1. Li₂AgF₃ [P6₃/mcm]: GGA-PBE calculated bandgap energy 1.72 eV
2. Sn3PtS8 [R-3m], +1.6% biaxial strain in the (0001) plane, other dimensions held: HSE06@PBE (remark: doubtful: the step to a band edge, which was taken from another method's bands, may not hold here) calculated bandgap energy 1.82 eV
3. ZrSn3S4Se4 [P3m1], +2.4% biaxial strain in the (0001) plane: LAK electron effective mass 0.58 m_0
4. CdPbO₂ [P4mm], at 1 gigapascals: r2SCAN+rVV10 (remark: doubtful) electron effective mass 0.55 m_0